r2SCAN+rVV10 predicts that CaVSb3 (Pbcm) has a field gradient Vzz (Ca) of -0.66 ×10²¹ V/m², a field gradient's asymmetry (Ca) of 0.06, a quadrupole coupling size (Ca) of 0.654 MHz, a highest NQR line (Ca) of 0.140 MHz, a field gradient Vzz (V) of 1.22 ×10²¹ V/m² and a field gradient's asymmetry (V) of 0.08.
r2SCAN gives Cs3GdF6 (I4/m, no. 87) a field gradient Vzz (Gd) of 1.31 ×10²¹ V/m², a field gradient's asymmetry (Gd) of 0.00, a quadrupole coupling size (Gd) of 40.2 MHz and a highest NQR line (Gd) of 20.1 MHz.
r2SCAN+rVV10 predicts that Tl3Bi3US8 (R-3m) has a field gradient Vzz (Tl) of -7.46 ×10²¹ V/m², a field gradient's asymmetry (Tl) of 0.30, a field gradient Vzz (Bi) of 6.57 ×10²¹ V/m², a field gradient's asymmetry (Bi) of 0.73, a quadrupole coupling size (Bi) of 67.0 MHz and a highest NQR line (Bi) of 10.7 MHz.
r2SCAN predicts that Cs3NaTc2O8 (C2/m, no. 12) has a field gradient Vzz (Na) of -0.36 ×10²¹ V/m², a field gradient's asymmetry (Na) of 0.28, a quadrupole coupling size (Na) of 0.901 MHz, a highest NQR line (Na) of 0.457 MHz, a field gradient Vzz (Tc) of -10.9 ×10²¹ V/m² and a field gradient's asymmetry (Tc) of 0.11.
r2SCAN gives NaPd3Ge2 (Imma, no. 74) a field gradient Vzz (Na) of 0.73 ×10²¹ V/m², a field gradient's asymmetry (Na) of 0.51, a quadrupole coupling size (Na) of 1.84 MHz, a highest NQR line (Na) of 0.959 MHz, a field gradient Vzz (Ge) of -6.57 ×10²¹ V/m² and a field gradient's asymmetry (Ge) of 0.99.
r2SCAN+rVV10 predicts that Y3GaTe6 (Cmc21, no. 36) has a field gradient Vzz (Ga) of 2.77 ×10²¹ V/m², a field gradient's asymmetry (Ga) of 0.52, a quadrupole coupling size (Ga) of 11.5 MHz and a highest NQR line (Ga) of 5.98 MHz.
r2SCAN gives BaPbSi3O9 (P-6c2, no. 188) a field gradient Vzz (Si) of 2.63 ×10²¹ V/m² and a field gradient's asymmetry (Si) of 0.47.
r2SCAN+U gives MgV5O10 (P1, no. 1) a field gradient Vzz (Mg) of 2.32 ×10²¹ V/m², a field gradient's asymmetry (Mg) of 0.52, a quadrupole coupling size (Mg) of 11.1 MHz and a highest NQR line (Mg) of 3.19 MHz.
r2SCAN+U predicts that Ca2NiAsO6 (P21/m, no. 11) has a field gradient Vzz (Ni) of -1.08 ×10²¹ V/m², a field gradient's asymmetry (Ni) of 1, a quadrupole coupling size (Ni) of 4.21 MHz, a highest NQR line (Ni) of 2.43 MHz, a field gradient Vzz (As) of 10.5 ×10²¹ V/m² and a field gradient's asymmetry (As) of 0.72.
r2SCAN predicts that Ra5HO4 (C2/m) has a field gradient Vzz (H) of -0.02 ×10²¹ V/m².
r2SCAN+rVV10 predicts that Rb3KAu2Sb2 (Pm) has a field gradient Vzz (K) of -0.28 ×10²¹ V/m², a field gradient's asymmetry (K) of 0.30, a quadrupole coupling size (K) of 0.414 MHz and a highest NQR line (K) of 0.210 MHz.
r2SCAN predicts that Y5MgAu4 (P4/mmm, no. 123) has a field gradient Vzz (Mg) of 0.32 ×10²¹ V/m², a field gradient's asymmetry (Mg) of 0.00, a quadrupole coupling size (Mg) of 1.55 MHz and a highest NQR line (Mg) of 0.465 MHz.
r2SCAN+rVV10 gives Ba4Sb2F (I4/mmm) a field gradient Vzz (Sb) of -5.68 ×10²¹ V/m², a field gradient's asymmetry (Sb) of 0.00, a quadrupole coupling size (Sb) of 74.6 MHz, a highest NQR line (Sb) of 22.4 MHz, a field gradient Vzz (F) of 1.66 ×10²¹ V/m² and a field gradient's asymmetry (F) of 0.00.
r2SCAN+rVV10 predicts that NaTl3In4I8 (R-3m) has a field gradient Vzz (Na) of -0.014 ×10²¹ V/m², a field gradient's asymmetry (Na) of 0.00, a quadrupole coupling size (Na) of 0.036 MHz, a highest NQR line (Na) of 0.018 MHz, a field gradient Vzz (Tl) of 1.21 ×10²¹ V/m² and a field gradient's asymmetry (Tl) of 0.91.
r2SCAN predicts that KPbGaF6 (P312, no. 149) has a field gradient Vzz (K) of 0.07 ×10²¹ V/m², a field gradient's asymmetry (K) of 0.00, a quadrupole coupling size (K) of 0.102 MHz, a highest NQR line (K) of 0.051 MHz, a field gradient Vzz (Pb) of 18.8 ×10²¹ V/m² and a field gradient's asymmetry (Pb) of 0.00.
r2SCAN predicts that Ca2MgPd2 (C2/c, no. 15) has a field gradient Vzz (Ca) of 2.34 ×10²¹ V/m², a field gradient's asymmetry (Ca) of 0.59, a quadrupole coupling size (Ca) of 2.31 MHz, a highest NQR line (Ca) of 0.477 MHz, a field gradient Vzz (Mg) of -1.91 ×10²¹ V/m² and a field gradient's asymmetry (Mg) of 0.28.